First-principles data

Within RS-DDH, In3GaP2As2 in Amm2 (+1.12% shear strain between [100] and [010]) is found to have a calculated lowest direct bandgap of 0.601 eV.